Computed values

CoMnFeO4 in #91
functional: r²SCAN+U
single-crystal elastic constant C11: 301 GPa
single-crystal elastic constant C12: 94.8 GPa
single-crystal elastic constant C13: 137 GPa
single-crystal elastic constant C33: 222 GPa
single-crystal elastic constant C44: 83.3 GPa
single-crystal elastic constant C66: 38.2 GPa